Relaxed structures from a DFT study of randomly placed Ar atoms on W sites in W (Im-3m); 3.0 per 100 lattice sites

They can include metastable forms, forms that only their symmetry keeps from distorting, and reference structures, such as a clean host or a free molecule. Many lattices were held, and may come from another functional. Learned potentials proposed many of the starting structures, and made any amorphous part.

A periodic cell (6 Ar and 194 W atoms), relaxed in PBEsol with the lattice free:
200
Lattice="-3.1446 -6.2973 -12.6008 3.1499 -12.588 6.2958 -14.1683 -1.5693 4.7272" pbc="T T T"
W -4.711 -7.875 -11.028
W -6.275 -9.442 -9.466
W -3.14 -6.295 -9.456
W -3.145 -9.438 -9.439
W -6.284 -6.294 -9.45
W -1.579 -14.163 -7.875
W -7.861 -11.009 -7.939
W -4.719 -11.02 -7.875
W -1.567 -11.016 -7.873
W -14.166 -7.856 -7.862
W -7.848 -7.864 -7.874
W -4.723 -7.873 -7.873
W -1.578 -7.863 -7.865
W -4.715 -4.72 -7.878
W -10.952 -7.851 -7.761
W -0.012 -18.862 -6.296
W -6.288 -15.737 -6.3
W -3.152 -15.74 -6.3
W -12.598 -12.591 -6.297
W -9.452 -12.592 -6.332
W -6.275 -12.605 -6.31
W -3.129 -12.591 -6.304
W -15.74 -9.439 -6.296
W -9.441 -9.442 -6.288
W -6.277 -9.429 -6.316
W -3.135 -9.44 -6.303
W -12.595 -6.337 -6.281
W -9.448 -6.287 -6.292
W -6.289 -6.285 -6.304
W -3.145 -6.292 -6.298
W -12.594 -9.441 -6.242
W -7.85 -17.311 -4.751
W -4.714 -17.308 -4.728
W -1.569 -17.311 -4.728
W -14.16 -14.162 -4.712
W -11.02 -14.152 -4.745
W -7.862 -14.196 -4.73
W -4.718 -14.162 -4.737
W -1.571 -14.163 -4.726
W -14.17 -11.01 -4.711
W -11.05 -11.024 -4.703
Ar -7.848 -10.983 -4.75
W -4.668 -11.015 -4.733
W -1.565 -11.01 -4.731
W -14.172 -7.871 -4.711
W -11.002 -7.875 -4.691
W -4.713 -7.864 -4.734
W -1.559 -7.855 -4.715
W -7.861 -7.812 -4.722
W -7.849 -4.717 -4.732
W -4.715 -4.719 -4.727
W -1.57 -4.723 -4.735
W -12.586 -15.727 -3.159
W -9.442 -15.734 -3.198
W -6.287 -15.734 -3.154
W -3.146 -15.734 -3.16
W -0.009 -15.736 -3.154
W -3.134 -12.591 -3.161
W -0.009 -12.585 -3.153
W 0.001 -9.455 -3.159
W -6.279 -9.434 -3.161
W -3.129 -9.433 -3.157
W -15.737 -6.279 -3.165
W -12.594 -6.294 -3.153
W -9.447 -6.271 -3.159
W -3.158 -6.298 -3.157
W -6.29 -3.156 -3.16
W -3.159 -3.143 -3.155
W -6.273 -18.856 -3.125
W -9.451 -18.815 -3.143
W -12.59 -12.598 -3.133
W -9.45 -12.6 -3.137
W -6.286 -12.608 -3.141
W -12.599 -9.445 -3.141
W -9.442 -9.425 -3.127
W -6.287 -6.283 -3.143
W -14.175 -17.302 -1.583
W -11.025 -17.316 -1.598
W -7.852 -17.308 -1.596
W -4.709 -17.314 -1.595
W -14.169 -14.157 -1.577
W -4.713 -14.156 -1.592
W -1.583 -14.155 -1.572
W -11.018 -14.141 -1.602
W -7.846 -14.132 -1.584
W -14.162 -11.01 -1.57
W -11.022 -10.997 -1.575
W -4.72 -11.015 -1.625
W -1.567 -11.014 -1.574
W -14.163 -7.863 -1.592
W -11.004 -7.866 -1.595
W -7.858 -7.875 -1.569
W -4.722 -7.876 -1.594
W -1.58 -7.872 -1.571
W -14.169 -4.715 -1.578
W -11.006 -4.709 -1.572
W -7.868 -4.722 -1.595
W -4.725 -4.708 -1.572
W -1.606 -4.729 -1.582
W -1.584 -1.575 -1.575
W -7.859 -11.006 -1.535
W -9.451 -3.155 -0.067
W -12.581 -18.886 -0.009
W -12.632 -15.737 0.003
Ar -9.423 -15.72 -0.018
W -6.25 -15.749 -0.013
W -3.133 -15.744 -0.009
W 0.008 -15.736 -0.005
W -12.588 -12.585 -0.003
W -6.3 -12.604 0.001
W -3.133 -12.592 -0.018
W 0.011 -12.593 -0.01
W -9.454 -12.543 0.007
W -12.593 -9.434 -0.002
W -9.46 -9.43 0.011
W -6.301 -9.423 -0.009
W -3.131 -9.428 -0.02
W 0.01 -9.446 -0.005
W -12.592 -6.293 -0.04
W -9.439 -6.316 -0.011
W -6.296 -6.293 -0.009
W -3.154 -6.282 -0.005
W -0.008 -6.308 0.015
W -6.277 -3.163 -0.029
W -3.143 -3.141 -0.001
W -0.015 -3.131 0.013
W -11.009 -7.885 1.548
W -7.819 -4.814 1.517
W -11.017 -4.716 1.524
W -11.026 -17.316 1.581
W -7.858 -17.32 1.587
W -7.857 -14.151 1.582
W -4.709 -14.206 1.567
W -1.569 -14.157 1.563
W 1.575 -14.167 1.579
W -11.038 -14.149 1.582
W -11.024 -11.01 1.576
W -7.914 -11.006 1.589
Ar -4.713 -11.031 1.56
W -1.525 -11.006 1.574
W 1.574 -11.012 1.564
W -14.178 -7.871 1.557
W -7.844 -7.9 1.568
W -1.562 -7.858 1.563
W -4.709 -7.825 1.566
W -14.193 -4.71 1.552
W -4.704 -4.713 1.562
W -1.562 -4.719 1.568
W -4.706 -1.556 1.554
Ar -8.125 -1.822 1.846
W -6.295 -15.742 3.138
W -12.584 -12.593 3.137
W -6.318 -12.611 3.137
W -3.138 -12.6 3.146
W -9.462 -9.442 3.15
W 0.017 -9.434 3.145
W -9.37 -6.373 3.14
W -6.286 -6.299 3.138
W -3.135 -6.281 3.132
W -12.679 -3.067 3.143
W -6.234 -3.141 3.145
W -12.597 -15.732 3.151
W -9.444 -15.73 3.184
W -9.456 -12.592 3.155
W 0.003 -12.59 3.153
W -12.604 -9.472 3.15
W -6.294 -9.441 3.17
W -3.133 -9.43 3.161
W -0.005 -6.293 3.161
Ar -12.521 -6.214 3.159
Ar -9.603 -3.307 3.249
W -11.018 -14.158 4.731
W -7.861 -14.145 4.706
W -4.706 -14.147 4.707
W -1.582 -14.148 4.709
W -11.02 -11.017 4.719
W -7.868 -11.015 4.726
W -1.579 -11.015 4.727
W 1.569 -11.005 4.719
W -10.997 -7.88 4.744
W -7.834 -7.886 4.728
W -4.716 -7.859 4.717
W -1.588 -7.867 4.715
W -7.843 -4.726 4.75
W -4.719 -11.017 4.762
W -11.032 -4.721 4.766
W -9.464 -15.734 6.292
W -9.456 -12.573 6.304
W -6.317 -12.569 6.28
W -3.136 -12.583 6.306
W 0.011 -12.582 6.292
W -12.593 -9.43 6.301
W -9.45 -9.436 6.289
W -6.298 -9.434 6.306
W -12.598 -6.294 6.35
W -7.971 -14.102 7.817
W -11.056 -14.133 7.86
W -11.02 -10.999 7.872
W -7.871 -10.995 7.861
W -9.451 -12.562 9.462

A periodic cell (6 Ar and 194 W atoms), relaxed in PBEsol with the lattice free:
200
Lattice="0.0014 -6.2901 -12.5947 -12.5938 -6.2917 3.1509 -6.2973 12.5855 -6.2993" pbc="T T T"
W -7.882 4.707 -17.336
W -6.289 3.106 -15.753
W -15.745 0.018 -15.739
W -12.601 3.145 -15.744
W -9.443 3.151 -15.747
Ar -6.348 6.311 -15.748
W -17.292 -1.595 -14.194
W -14.154 -1.584 -14.175
W -11.031 -1.576 -14.165
W -7.904 -1.562 -14.161
Ar -4.681 -1.639 -14.182
W -17.308 1.586 -14.181
W -14.159 1.58 -14.171
W -11.015 1.574 -14.18
W -7.876 1.563 -14.177
W -4.719 1.593 -14.169
W -11.039 4.72 -14.171
W -7.887 4.715 -14.17
W -15.732 -6.289 -12.584
W -12.57 -6.281 -12.578
W -9.443 -6.288 -12.59
W -6.308 -6.298 -12.582
W -9.455 -3.154 -12.627
W -6.311 -3.161 -12.564
W -3.119 -3.168 -12.576
W -15.744 -3.134 -12.584
W -12.589 -3.147 -12.576
W -15.703 -0.003 -12.604
W -12.593 -0.003 -12.594
W -9.459 0.01 -12.603
W -6.304 -0.003 -12.594
W -3.136 0.022 -12.571
W -15.744 3.144 -12.597
W -12.592 3.15 -12.599
W -9.438 3.162 -12.634
W -6.297 3.158 -12.618
W -9.445 6.293 -12.598
W -6.296 9.434 -12.598
W -6.292 6.295 -12.549
W -7.842 1.574 -11.081
W -14.109 -7.861 -11.008
W -11.016 -7.877 -11.021
W -7.87 -7.871 -11.018
W -4.736 -7.864 -11.017
W -14.18 -4.725 -11.021
W -11.025 -4.729 -11.029
W -7.849 -4.726 -11.034
W -4.718 -4.708 -11.026
W -1.597 -4.694 -11.042
W -17.304 -1.582 -11.003
W -14.165 -1.574 -11.027
W -4.719 -1.555 -10.96
W -1.577 -1.562 -11.027
W -11.023 -1.545 -11.015
W -7.853 -1.547 -11.029
W -17.308 1.588 -11.017
W -14.162 1.577 -11.026
W -11.024 1.589 -11.048
W -4.727 1.577 -11.022
W -14.17 4.721 -11.03
W -11.014 4.722 -11.029
W -7.866 4.714 -11.034
W -4.721 4.717 -10.995
W -7.879 7.868 -11.013
W -3.202 -6.291 -9.45
W -15.755 -3.128 -9.451
W -15.747 0 -9.468
W -12.596 0.008 -9.46
W -6.274 -0.017 -9.452
W -9.457 0.075 -9.457
W -15.763 3.143 -9.472
W -12.623 3.161 -9.459
W -9.487 3.177 -9.547
W -6.27 3.161 -9.47
W -6.306 9.443 -9.453
W -12.579 -9.441 -9.438
W -9.453 -9.446 -9.437
W -12.578 -6.281 -9.444
W -9.445 -6.315 -9.443
W -6.298 -6.293 -9.446
W -6.255 -3.167 -9.428
W -12.648 -3.144 -9.443
W -3.141 -3.146 -9.428
Ar -9.435 -3.002 -9.436
W -3.127 0.002 -9.431
W -12.587 6.282 -9.439
W -9.454 6.308 -9.446
W -6.316 6.297 -9.442
W -11.015 -7.857 -7.872
W -7.876 -7.872 -7.867
W -14.186 -4.731 -7.875
W -11.035 -4.724 -7.854
W -7.855 -4.733 -7.852
W -4.72 -4.726 -7.861
W -1.579 -4.707 -7.866
W -14.19 -1.574 -7.873
W -7.851 -1.599 -7.869
W -4.709 -1.576 -7.862
W -1.571 -1.563 -7.867
W -17.314 1.577 -7.866
W -14.2 1.56 -7.929
W -11.135 1.566 -7.894
W -4.691 1.557 -7.879
W -17.317 4.713 -7.869
W -14.19 4.724 -7.878
W -11.046 4.73 -7.884
W -4.698 4.721 -7.88
W -7.842 4.812 -7.908
W -11.021 7.871 -7.876
W -7.872 7.893 -7.871
W -4.752 7.868 -7.875
W -11.057 -1.559 -7.848
Ar -7.97 1.665 -7.81
W -12.591 -9.379 -6.296
W -12.584 -6.279 -6.307
W -9.447 -6.292 -6.295
W -6.312 -6.284 -6.3
W -15.732 -3.159 -6.303
W -12.587 -3.158 -6.298
W -6.287 -3.163 -6.29
W -3.137 -3.151 -6.305
W -9.451 -0.112 -6.274
W -15.756 -0.01 -6.316
W -12.588 -0.035 -6.321
W -6.278 -0.026 -6.275
W -3.137 -0.002 -6.289
Ar -9.461 3.048 -6.331
W -3.127 3.138 -6.305
W -15.756 3.171 -6.323
W -12.646 3.169 -6.291
W -6.217 3.168 -6.284
W -15.749 6.309 -6.305
W -12.597 6.304 -6.304
W -9.457 6.324 -6.289
W -6.309 6.308 -6.31
W -6.302 9.444 -6.296
W -9.437 9.453 -6.294
W -9.443 -3.178 -6.242
W -4.71 4.726 -4.793
W -11.016 -7.846 -4.717
W -14.158 -4.718 -4.719
W -11.019 -4.719 -4.705
W -7.867 -4.726 -4.705
W -4.72 -4.722 -4.722
W -14.155 -1.605 -4.729
W -11.013 -1.578 -4.712
W -7.859 -1.59 -4.709
W -4.731 -1.571 -4.731
W -1.569 -1.572 -4.726
W -10.956 1.549 -4.711
Ar -14.064 1.645 -4.731
W -4.705 1.576 -4.718
W -1.576 1.577 -4.714
W -17.313 4.717 -4.737
W -11.054 4.744 -4.698
W -7.849 4.727 -4.705
W -14.194 4.783 -4.719
W -4.717 7.844 -4.732
W -14.168 7.866 -4.723
W -11.016 7.883 -4.724
W -7.866 7.859 -4.719
W -7.826 1.546 -4.619
W -12.59 -6.293 -3.15
W -3.151 -3.145 -3.151
W -3.149 -0.01 -3.151
W -3.129 3.133 -3.163
W -12.583 6.297 -3.155
W -9.458 6.293 -3.157
W -6.319 6.298 -3.182
W -9.438 -6.295 -3.144
W -12.595 -3.152 -3.135
W -6.296 -3.15 -3.144
W -9.444 -3.149 -3.141
W -15.742 -0.003 -3.149
W -12.57 -0.014 -3.138
W -9.431 -0.006 -3.12
W -6.298 -0.01 -3.137
W -6.3 3.145 -3.136
W -15.773 3.172 -3.121
W -12.583 3.158 -3.137
W -9.447 3.162 -3.108
W -11.022 -4.72 -1.573
W -7.868 -4.717 -1.568
W -14.171 -1.57 -1.572
W -11.019 -1.566 -1.58
W -7.876 -1.577 -1.567
W -4.714 -1.583 -1.574
W -1.575 -1.572 -1.587
W -4.723 1.514 -1.564
W -11.029 1.567 -1.576
W -7.862 1.571 -1.562
W -1.577 1.576 -1.585
W -14.178 1.563 -1.517
W -12.594 -6.29 0.001
W -12.585 -3.14 -0.002
W -9.443 -3.147 0.008
W -6.292 -3.145 0.001
W -3.149 -0.013 0.006
W -11.016 -4.717 1.564
W -12.594 -6.293 3.098

A periodic cell (6 Ar and 194 W atoms), relaxed in PBEsol with the lattice free:
200
Lattice="-0.0016 12.5846 6.2951 -0.0006 6.2921 -12.5897 -15.7431 0.0019 0.0002" pbc="T T T"
W -12.606 6.298 -12.577
W -9.444 6.294 -12.577
W -6.287 6.295 -12.586
W -14.175 7.867 -11.018
W -11.025 7.863 -11.012
W -7.876 7.867 -11.015
W -4.732 7.871 -11.003
W -1.57 7.869 -11.003
W -15.739 6.296 -9.441
W -12.588 6.289 -9.43
W -9.453 6.299 -9.439
W -6.309 6.291 -9.431
W -3.15 6.325 -9.441
W -15.741 9.43 -9.433
W -12.604 9.437 -9.44
W -9.451 9.439 -9.436
W -6.301 9.439 -9.442
W -3.154 9.426 -9.429
W -15.722 12.573 -9.425
W -12.584 12.573 -9.438
W -9.449 12.575 -9.444
W -3.16 12.574 -9.432
W -14.17 4.721 -7.866
W -11.032 4.73 -7.881
W -4.72 4.744 -7.864
W -1.561 4.734 -7.864
W -7.877 4.751 -7.873
W -14.169 7.868 -7.866
W -11.026 7.875 -7.867
W -7.872 7.88 -7.87
W -4.732 7.879 -7.859
W -1.574 7.875 -7.864
W -14.178 11.025 -7.877
W -11.025 11.013 -7.865
W -7.876 11.014 -7.885
W -4.714 11.02 -7.885
W -1.579 11.02 -7.866
W -14.162 14.175 -7.873
W -11.02 14.157 -7.864
W -7.885 14.172 -7.886
W -4.728 14.154 -7.887
W -1.57 14.155 -7.841
W -15.739 3.152 -6.288
W -12.619 3.169 -6.295
W -6.236 3.166 -6.277
W -12.6 6.294 -6.29
W -9.446 6.321 -6.291
W -6.284 6.278 -6.296
W -3.145 6.298 -6.295
W -0.015 6.28 -6.297
W -12.594 9.442 -6.294
W -6.302 9.437 -6.294
W 0 9.436 -6.301
W -9.437 9.45 -6.289
W -3.154 9.452 -6.293
W -12.602 12.587 -6.299
W -9.447 12.584 -6.299
W -6.307 12.589 -6.346
W -3.154 12.589 -6.28
W -0.004 12.592 -6.274
W -15.742 15.745 -6.286
W -12.599 15.73 -6.287
W -9.441 15.723 -6.282
W -6.3 15.732 -6.3
W -3.146 15.736 -6.335
W -3.15 18.874 -6.294
W -4.722 14.177 -4.75
W -14.173 4.728 -4.716
W -11.041 4.737 -4.698
W -7.869 4.735 -4.712
W -4.722 4.739 -4.713
W -1.559 4.734 -4.717
W -14.168 7.864 -4.719
W -11.023 7.88 -4.723
W -7.873 7.861 -4.717
W -4.726 7.867 -4.732
W -1.574 7.879 -4.727
W -14.17 11.015 -4.724
W -11.03 11.015 -4.728
W -7.885 10.998 -4.743
W -4.725 10.994 -4.741
W -1.554 10.996 -4.733
W -14.157 14.162 -4.718
W -11.034 14.157 -4.733
W -7.89 14.161 -4.736
W -1.547 14.152 -4.736
W -14.16 17.31 -4.721
W -11.03 17.312 -4.732
W -7.888 17.325 -4.736
W -4.738 17.323 -4.742
W -1.568 17.318 -4.734
W -15.74 6.292 -3.162
W -12.587 6.296 -3.15
W -6.306 6.281 -3.159
W -3.153 6.341 -3.155
W -15.73 9.443 -3.16
W -12.605 9.432 -3.162
W -9.441 9.436 -3.164
W -3.159 9.44 -3.164
W -12.589 12.591 -3.156
W -9.454 12.582 -3.153
Ar -6.115 12.599 -3.183
Ar -3.255 15.647 -3.173
W -9.47 15.744 -3.202
W -6.355 3.145 -3.143
W -15.701 3.151 -3.139
W -12.6 3.165 -3.141
W -9.453 3.172 -3.104
Ar -3.168 3.176 -3.145
W -9.455 6.294 -3.148
W -6.307 9.392 -3.142
W -3.047 12.515 -3.139
W -15.729 12.582 -3.138
W -15.718 15.738 -3.149
W -12.6 15.735 -3.146
W -6.385 15.786 -3.143
W -14.148 1.571 -1.581
W -11.027 1.575 -1.565
W -7.891 1.564 -1.566
W -4.743 1.562 -1.555
W -1.564 1.564 -1.556
W -14.17 4.733 -1.56
W -11.031 4.724 -1.557
W -7.882 4.722 -1.559
W -4.735 4.736 -1.552
W -1.565 4.737 -1.555
W -14.162 7.875 -1.562
W -11.016 7.866 -1.578
W -7.884 7.857 -1.571
W -4.728 7.863 -1.571
W -1.569 7.88 -1.629
W -14.174 11.006 -1.565
W -11.036 10.986 -1.628
W -7.868 11.004 -1.572
W -1.554 10.995 -1.565
W -11.041 14.135 -1.593
W -4.756 14.14 -1.556
W -14.16 14.151 -1.568
W -1.544 14.158 -1.567
W -4.698 10.976 -1.539
W -7.934 14.177 -1.52
Ar -9.349 15.559 -0.063
W -12.596 3.149 0.009
W -9.453 3.144 0.007
W -6.297 3.145 0.006
W -3.154 3.134 0.049
W 0 3.132 0.001
W -15.738 6.279 -0.015
W -12.593 6.286 -0.002
W -9.446 6.287 0.004
W -6.303 6.283 -0.012
W -3.163 6.275 -0.018
W -12.591 9.43 -0.013
W -9.414 9.428 -0.035
W -6.298 9.438 -0.004
W -15.737 9.455 -0.016
W -3.169 9.458 -0.022
W -9.464 12.487 0.016
W -12.628 12.601 -0.015
W -6.294 12.594 0.043
W -3.151 12.6 -0.002
W -0.02 12.612 0.003
W -3.137 15.734 -0.01
Ar -1.55 7.84 1.529
Ar -11.028 11.108 1.55
W -14.176 4.719 1.574
W -11.024 4.714 1.58
W -7.876 4.711 1.571
W -4.729 4.722 1.587
W -1.573 4.672 1.591
W -11.02 7.838 1.577
W -14.12 7.875 1.58
W -7.875 7.867 1.572
W -4.763 7.865 1.572
W -14.214 11.011 1.581
W -7.832 10.989 1.599
W -4.723 11.003 1.581
W -1.58 11.054 1.57
W -7.873 14.136 1.6
W -4.72 14.15 1.584
W -14.163 14.163 1.573
W -11.027 14.221 1.584
W -1.566 14.154 1.573
W -6.315 6.29 3.136
W -12.605 9.427 3.173
W -9.439 9.429 3.16
W -6.3 9.437 3.153
W -3.162 9.45 3.154
W -0.004 9.446 3.156
W -12.599 12.601 3.151
W -9.438 12.603 3.177
W -6.295 12.591 3.152
W -3.154 12.554 3.157
W -0.005 12.602 3.155
W -14.183 11.008 4.712
W -7.871 11.013 4.726
W -4.723 10.995 4.708
W -1.57 11.007 4.708
W -11.029 11.012 4.759
W -0.019 12.58 6.293
